PBEsol run on TaNb2Ru9 (P-3m1), -2.4% biaxial strain in the (10-10) plane, other dimensions held finished: density of states within about 0.4 eV of the Fermi level = 1.029 states/eV per atom, energy relative to the unstrained cell = 40.61 meV/atom, mean in-plane stress, positive in tension = -19.75 GPa